{"formula": "Co1 Ni1 Ti1 Zn1", "sg": "F-43m", "xc": "PET-OMat-S (machine-learned potential)", "cell volume per atom [Å3/atom]": 12.5}
{"formula": "Cs1 I5 Zn2", "sg": "C2", "xc": "PBEsol+D3", "electron band mass [m0]": 0.35}
{"formula": "Cu2 Se3 Si1", "sg": "Cm", "case": "Cm order with 56% unlike pairs", "xc": "r²SCAN", "a [Å]": 6.765, "lattice parameter b [Å]": 11.55, "unit-cell parameter c [Å]": 3.888, "theoretical density [g/cm³]": 5.237, "mean nearest-neighbour (NN) spacing [Å]": 2.327, "experimental value": "Cu2 Se3 Si1 (β, monoclinic, Cc): density = 5.237 g/cm³ (X-ray density)"}
{"formula": "Pt1 S6 Sn1 Ti1", "sg": "P-31c", "xc": "SCAN", "remark": "doubtful: it includes the strain energy of another functional's geometry", "formation enthalpy [eV/atom]": -0.77}